Computed values

gaseous GeH(OH), name: hydrido(hydroxo)germanium / ωB97M-V//ωB97X-D3(BJ) (remark: not checked against measurements) / vertical ionization energy 9.32 eV / adiabatic ionization energy 9.01 eV / vertical electron affinity 0.33 eV / adiabatic electron affinity 0.52 eV / anion vertical detachment energy 0.57 eV
tungstenite (tungsten disulphide) (P6_3/mmc, No. 194), interstitial C atom / r2SCAN+rVV10 with HSE06 band edges (remark: a lower state may be missing) / highest stable charge 0.00 e / lowest stable charge -2 e
Al(110) slab, initially bare, with Br surface coverage of 4.4 atoms per square nanometre, reaction 1/2 Br2(g) → Br(surface), 0.90 nm² surface cell / rev-vdW-DF2//r2SCAN+rVV10 (remark: r2SCAN+rVV10 missed its lab check) / mean reaction energy (from zero up to this coverage) -1.99 eV / mean reaction energy (from 2.2 per nm² up to this coverage) -1.96 eV
gas-phase abstraction Ta((CH3)3CN)(N(CH3)2)3 + H → Ta((CH3)3CN)(CH3NCH2)(N(CH3)2)2 + H2 / transition-state theory with Eckart tunneling on ωB97M-V//ωB97X-D3(BJ) (remark: not checked against measurements) / log10 of the rate constant in cm³ molecule⁻¹ s⁻¹ (100 °C, high-pressure limit) -12.5 / log10 of the rate constant in cm³ molecule⁻¹ s⁻¹ (200 °C, high-pressure limit) -12.0 / log10 of the rate constant in cm³ molecule⁻¹ s⁻¹ (300 °C, high-pressure limit) -11.7 / log10 of the rate constant in cm³ molecule⁻¹ s⁻¹ (400 °C, high-pressure limit) -11.4
Ge(100)-(2×1), with one Cl on each dimer atom, etch step (*Ge)2(*GeCl)GeCl + HCl(g) → (*Ge)2GeCl2 + *GeHCl (HCl breaking the Ge-Ge dimer bond), 1.28 nm² cell / transition-state theory on rev-vdW-DF2//r2SCAN+rVV10 (remark: r2SCAN+rVV10 missed its lab check on barriers) / log10 of the rate of crossing the barrier in s⁻¹ (from the gas at 1 Torr, per free site, 25 °C) -17.4 / log10 of the rate of crossing the barrier in s⁻¹ (from the gas at 1 Torr, per free site, 250 °C) -8.7 / log10 of the rate of crossing the barrier in s⁻¹ (from the gas at 1 Torr, per free site, 600 °C) -3.9 / log10 of the rate constant of crossing the barrier in s⁻¹ (from the adsorbed state, 25 °C) -10.5
gaseous AsBr / ωB97M-V//PBE0-D3(BJ) / ground-state spin multiplicity 3
Zr(NMe2)4 adsorbed on bare bixbyite Y2O3(111), adsorbed as the whole molecule, 0.52 per square nanometre / r2SCAN+rVV10 / deformation energy of the surface 0.96 eV / deformation energy of the adsorbate 2.38 eV / interaction energy of the deformed adsorbate and surface -6.67 eV / nonlocal dispersion term of the adsorption energy -0.96 eV
gaseous C2H8GeO (SMILES CO[CH2][GeH3]), from the crystal with space group Pna21, 8 formula units per primitive cell, hypothetical packing copied from the Si analogue / rev-vdW-DF2 / dipole moment 1.50 D / mean Ge-C bond length 1.971 Å
bare MgO(100), O atom (bonded to 2 H, and to Mg of the surface; donating an H bond to O) of intact adsorbed H2O, coverage 0.71 per nm² / HSE06 ΔSCF on r2SCAN+rVV10 geometries (remark: not checked against measurements) / core-level O 1s binding-energy shift (relative to O bonded to 2 H in gaseous H2O) -2.01 eV
amorphous InGaZnO4 of low density (5.24 g/cm³), O atom (bonded to 1 In, 1 Ga and 1 Zn at 1.77 to 2.11 Å), defect-free, quenched sample 7 / LAK on r2SCAN geometries (remark: such values missed their lab check; a learned potential made the glass) / quadrupole coupling C_Q of ¹⁷O 4.42 MHz
a free-standing (111) film of 5 cation layers cut from monoclinic (P21/c) HfO2, 2×1 cell, bare / r2SCAN+rVV10 (remark: the same calculation in HSE06 missed its lab check; the k-mesh can miss a band edge) / ionisation energy (from the bulk band edge, mean of both faces) 7.36 eV
bare Cu(111), reaction OctSH → SH* + C8H17* (OctSH = 1-octanethiol), 1.48 nm² cell / r2SCAN+rVV10 / C-S distance at the transition state (a bond that the reaction breaks) 2.70 Å / lower bound on the transition state's imaginary frequency 125 cm-1